Computed values

crystal & symmetry & case & theory & remark & net spin moment [μB/atom] \\
\hline
Br6 Li2 U1 & P-31c, No. 163 & nanosheet, number of layers: 1 & LDA+U & not the ground state & 0.22 \\
TiPd$_3$Zn$_2$ & P4/mmm, #123 & (110) slab, 8.1 Å film & DFT-PBEsol & - & 0.00 \\
CsNiI$_3$ & P6$_3$/mmc, #194 & - & DFT-PBEsol & not the ground state & 0.40 \\
Ta$_3$Mo$_2$Fe & P4/mmm, #123 & (110) slab, 8.9 Å film & HISS & - & 0.27 \\
Cs$_2$RbMnO$_4$ & Imm2, #44 & (100) slab, 15.7 Å film & DFT (r2SCAN) & - & 0.25 \\
Cr$_3$Co & Cmcm, #63 & (001) slab, 8.0 Å film & optB88-vdW & doubtful & 0.50 \\
Y$_3$Co$_2$ & - & slab cut parallel to the (0001) plane, about 12 Å thick, with Er for the outermost Y & DFT-PBEsol & - & 0.51 \\
CrCl$_2$I & Cmcm, #63 & - & rVV10 & not the ground state & 0.75 \\
Sr2CuFeO3S & P4/nmm & (100) surface, 9.6 Å film & DFT (r2SCAN) & doubtful: a reported test of magnetic order or of stability may not show what is said of it & 0.62 \\
Mn$_2$Zn$_5$ & C2/c, #15 & (110) slab, 8.6 Å film & r2SCAN+rVV10 & not the ground state & 1.12 \\
SrCoSeO$_6$ & P312, #149 & (11$\bar{2}$0) slab, 7.3 Å film & hybrid DFT (HSE06) & - & 0.26 \\
BaMoF$_6$ & R$\bar{3}$m, #166 & - & r2SCAN+D3(BJ)-ATM & - & 0.25 \\